Computed values

Within r²SCAN+U shifted to the HSE06 gap, LiScVO4 [Imma] is found to have a refractive index n (λ → ∞) of 2.04, an ion-clamped dielectric constant of 4.16, an index of refraction at 589 nm of 2.10, an optical birefringence (λ → ∞) of 0.161, a birefringence Δn at 589 nm of 0.183 and an Abbe coefficient of 24. tetragonal Sr2Ag3GaSn4 [P-4m2] was studied in DFT-r2SCAN, where its imaginary part of the interband dielectric function at 3 eV equals 15 and its imaginary part of the interband dielectric function at 5 eV equals 4.7. monoclinic Li4Cr3Ti5O16 [Cm] was studied in r²SCAN+U, where its mean Bader charge on lithium atoms equals 0.89 e, its mean Bader charge on chromium atoms equals 1.85 e, its mean Bader charge on titanium atoms equals 2.32 e and its mean Bader charge on oxygen atoms equals -1.29 e. triclinic C8H20AlNO [P-1] was studied in r²SCAN+rVV10, where its hydrostatic pressure coefficient of the energy gap equals 219 meV/GPa, its calculated bandgap volume deformation potential α_V equals -2.31 eV, its calculated slope of the minimum direct gap vs. ln(V/V_0) equals -2.57 eV and its inverse volume compressibility equals 10.6 GPa. monoclinic SrFeO2Br [C2/m] was studied in r²SCAN+U, where its E_form equals -2.24 eV per atom. Within r²SCAN+rVV10, spinel CuCr2Te4 is found to have a logarithmic derivative of the magnetic moment with respect to volume of 0.63 and an inverse volume compressibility of 65.2 GPa. monoclinic CdGa2Br6 [C2/c] was studied in r²SCAN+rVV10, where its minimum Ga–Br interatomic distance equals 2.32 angstrom and its minimum Cd–Br interatomic distance equals 2.62 angstrom. Within DFT-r2SCAN, monoclinic Pd6SnB2 [C2/m] is found to have a Pd 4d partial density of states at the Fermi level per eV per Pd atom of 0.20, a Sn 5s partial density of states at the Fermi level per eV per Sn atom of 0.10, a Sn 5p partial density of states at the Fermi level per eV per Sn atom of 0.36 and a B 2p partial density of states at the Fermi level per eV per B atom of 0.23.